Crystal	Symmetry	Theory	net spin moment [μB per atom]
NaTl2TiCl6	P-1, #2	r2SCAN+U+rVV10	0.0
KCrSnTe3	P21/m, #11	r2SCAN+rVV10	0.0
Cs3U2NpS9	P-3m1	r2SCAN+rVV10	0.1
Cs2UOBr5	I4mm	r2SCAN+U	0.0
MgMn4Ta4Nb4O24	P1, #1	r2SCAN+U	0.0
Ti13Co2	P-1, #2	r2SCAN meta-GGA	0.0
Fe2NbBr8	C2/m, #12	r2SCAN+U+rVV10	0.0
Rb2Pu(PO4)2	P-3	r2SCAN meta-GGA	0.3
RhPd2Cu	R3m	r2SCAN meta-GGA	0.4
La2EuS4	I-42d, #122	r2SCAN meta-GGA	1.0
CaMn3Ga4O12	Im-3	r2SCAN+U	0.6
Hf2MnPt	P4/mmm, #123	r2SCAN meta-GGA	0.5